We ran DFT (r2SCAN) on Y₃RhPtIn₃Ge (space group P6̄) and found that its real part of the dielectric function at 633 nm is 3.6 and its absorptive part ε2 of the complex permittivity for 633 nm light is 22. We ran DFT (r2SCAN) on NaHg₆Tl (space group P4/mmm) and found that its real part of the dielectric function at 633 nm is 0.48 and its absorptive part ε2 of the complex permittivity for 633 nm light is 13. We ran r2SCAN+rVV10 on La5As4Te (space group Immm) and found that its real part of the dielectric function at 633 nm is 10 and its absorptive part ε2 of the complex permittivity for 633 nm light is 7.9. We ran DFT (r2SCAN) on SrPb₃ (space group Pm3̄m) and found that its real part of the dielectric function at 633 nm is -26 and its absorptive part ε2 of the complex permittivity for 633 nm light is 14. When HgSbP (space group P3m1) is calculated with r2SCAN+rVV10, the real part of the dielectric function at 633 nm is 7.1 and the absorptive part ε2 of the complex permittivity for 633 nm light is 32. We ran DFT (r2SCAN) on LaMgSn₆ (space group P4/mmm) and found that its real part of the dielectric function at 633 nm is -18 and its absorptive part ε2 of the complex permittivity for 633 nm light is 27. When V5Mn4Co (space group P4/mmm) is calculated with DFT (r2SCAN), the real part of the dielectric function at 633 nm is 6.7 and the absorptive part ε2 of the complex permittivity for 633 nm light is 20. We ran DFT (r2SCAN) on SmCr₂Si₂ (space group I4/mmm) and found that its real part of the dielectric function at 633 nm is 17 and its absorptive part ε2 of the complex permittivity for 633 nm light is 24. We ran DFT (r2SCAN) on Ti₂VAl (space group Fm3̄m) and found that its real part of the dielectric function at 633 nm is 8.0 and its absorptive part ε2 of the complex permittivity for 633 nm light is 19. When Pt2Cu (space group Pnma) is calculated with DFT (r2SCAN), the real part of the dielectric function at 633 nm is -16 and the absorptive part ε2 of the complex permittivity for 633 nm light is 19. We ran DFT (r2SCAN) on InNb₄S₈ (space group F4̄3m) and found that its real part of the dielectric function at 633 nm is 12 and its absorptive part ε2 of the complex permittivity for 633 nm light is 3.9. When YRhAu₂ (space group I4̄m2) is calculated with DFT (r2SCAN), the real part of the dielectric function at 633 nm is 5.2 and the absorptive part ε2 of the complex permittivity for 633 nm light is 26. We ran DFT (r2SCAN) on Pd8Sn2Se (space group C2/m) and found that its real part of the dielectric function at 633 nm is -5.9 and its absorptive part ε2 of the complex permittivity for 633 nm light is 20. When Gd₃ZnO (space group Pm3̄m) is calculated with DFT (r2SCAN), the real part of the dielectric function at 633 nm is -0.98 and the absorptive part ε2 of the complex permittivity for 633 nm light is 17. We ran DFT (r2SCAN) on TaNi₂P (space group Pnma) and found that its real part of the dielectric function at 633 nm is 8.0 and its absorptive part ε2 of the complex permittivity for 633 nm light is 25. When La3Pd2Au3 (space group Cmcm) is calculated with DFT (r2SCAN), the real part of the dielectric function at 633 nm is -3.3 and the absorptive part ε2 of the complex permittivity for 633 nm light is 14. When CaLa₂MgO (space group P4/mmm) is calculated with r2SCAN+rVV10, the real part of the dielectric function at 633 nm is -6.2 and the absorptive part ε2 of the complex permittivity for 633 nm light is 14. We ran r2SCAN+rVV10 on V₂CSe₂ (space group P3̄m1) and found that its real part of the dielectric function at 633 nm is 12 and its absorptive part ε2 of the complex permittivity for 633 nm light is 16. When Sr₄PdAg₂ (space group C2/m) is calculated with DFT (r2SCAN), the real part of the dielectric function at 633 nm is -7.1 and the absorptive part ε2 of the complex permittivity for 633 nm light is 8.6. We ran DFT (r2SCAN) on Zr₃S₄ (space group Cmmm) and found that its real part of the dielectric function at 633 nm is -7.2 and its absorptive part ε2 of the complex permittivity for 633 nm light is 5.0. When Ir₃Zn₅ (space group I4/mmm) is calculated with DFT (r2SCAN), the real part of the dielectric function at 633 nm is -7.5 and the absorptive part ε2 of the complex permittivity for 633 nm light is 19. When In₄Sn (space group C2/m) is calculated with DFT (r2SCAN), the real part of the dielectric function at 633 nm is -39 and the absorptive part ε2 of the complex permittivity for 633 nm light is 22. When Ca₂MgCu₂ (space group C2/c) is calculated with DFT (r2SCAN), the real part of the dielectric function at 633 nm is -14 and the absorptive part ε2 of the complex permittivity for 633 nm light is 7.0. We ran DFT (r2SCAN) on Ir2AuGa2 (space group P4/mbm) and found that its real part of the dielectric function at 633 nm is -4.9 and its absorptive part ε2 of the complex permittivity for 633 nm light is 20. When SrLa₃Ru (space group Pm3̄m) is calculated with DFT (r2SCAN), the real part of the dielectric function at 633 nm is 1.9 and the absorptive part ε2 of the complex permittivity for 633 nm light is 14. When NbSiTe (space group P4/nmm) is calculated with r2SCAN+rVV10, the real part of the dielectric function at 633 nm is 12 and the absorptive part ε2 of the complex permittivity for 633 nm light is 9.1. When La₆Si₂SbTe₃ (space group C2/m) is calculated with r2SCAN+rVV10, the real part of the dielectric function at 633 nm is 7.5 and the absorptive part ε2 of the complex permittivity for 633 nm light is 7.0. We ran DFT (r2SCAN) on CaPdZn₃ (space group Cmcm) and found that its real part of the dielectric function at 633 nm is -13 and its absorptive part ε2 of the complex permittivity for 633 nm light is 14. When MoCr₄Ga (space group F4̄3m) is calculated with DFT (r2SCAN), the real part of the dielectric function at 633 nm is 2.6 and the absorptive part ε2 of the complex permittivity for 633 nm light is 32. We ran DFT (r2SCAN) on BaIn₈ (space group I4/mmm) and found that its real part of the dielectric function at 633 nm is -29 and its absorptive part ε2 of the complex permittivity for 633 nm light is 28. We ran DFT (r2SCAN) on Ca₅AgZn₂ (space group I4/mcm) and found that its real part of the dielectric function at 633 nm is -11 and its absorptive part ε2 of the complex permittivity for 633 nm light is 7.4. We ran DFT (r2SCAN) on Ca₂Au₃Ga₄ (space group Cmce) and found that its real part of the dielectric function at 633 nm is -15 and its absorptive part ε2 of the complex permittivity for 633 nm light is 17.